Computed values

ZnMnF4 (P21/c)
functional: r²SCAN+U shifted to the HSE06 gap
refractive index n at 33° from [100] (λ = 589 nm): 1.51
index of refraction along b at a wavelength of 589 nm: 1.51
589 nm refractive index for polarization 54° off the c-axis: 1.53

Zn2NiAsO6 (C2/c)
functional: r²SCAN+U
dE_g/dP: 9.9 meV/GPa
calculated slope of Eg versus the natural logarithm of volume: -1.71 eV
calculated aV (lowest direct gap): -1.77 eV
log-log slope of magnetic moment versus volume: 1.23
bulk modulus under hydrostatic loading: 173 GPa

Er2Zn17 (R-3m, rhombohedral)
functional: r²SCAN
formation enthalpy: -0.3 eV/atom

Mn3Co8Si5 (Pm-3m, cubic)
functional: r²SCAN
Co quadrupolar coupling constant CQ (absolute value): 16.7 MHz
maximum cobalt nuclear quadrupole resonance (NQR) frequency: 3.57 MHz

Y2PdGe3 (Fmmm)
functional: r²SCAN
shortest Pd–Ge bond length: 2.39 Å
shortest Y–Ge bond length: 3.15 Å

TeSe2 (P1, triclinic)
functional: r²SCAN+rVV10
calculated band gap: 0.6 eV

C20H16Br2 (P-1, triclinic)
functional: r²SCAN+rVV10
dE_g/dP: -140 meV/GPa
calculated slope of Eg versus the natural logarithm of volume: 1.58 eV
calculated aV (lowest direct gap): 1.06 eV
bulk modulus under hydrostatic loading: 11.3 GPa

Mg3Ni6Si2 (Im-3m, cubic)
functional: r²SCAN
interband part of Im ε(ω) at a photon energy of 3 eV: 9.2
interband part of Im ε(ω) at a photon energy of 5 eV: 5.8